Simulation summary

r2SCAN+rVV10 and r2SCAN predicts that ZnBeTe2 in P-4m2 has a mean LO phonon frequency ωLO of 34 meV.